amorphous gallium-zinc oxide (1:2 Ga:Zn), Ga atom (bonded to 4 O; 3.24 Å from the defect) at interstitial H (charge -1; as H on metal; nearest metals Zn at 1.7 Å, Ga at 1.7 Å, Zn at 2.7 Å, Zn at 3.0 Å and Zn at 3.1 Å) by r²SCAN (remark: not checked against measurements; a learned potential made the glass; usually not the lowest form at this charge; without the cell's charged background, about 0.2 eV higher per unit of positive charge; with the core hole its sign may differ) → Ga 1s BE shift (initial state only) vs. mean Ga BE of the defect-free film -0.03 eV, Ga 1s BE shift (initial state only, same atom, defective minus pristine) 0.16 eV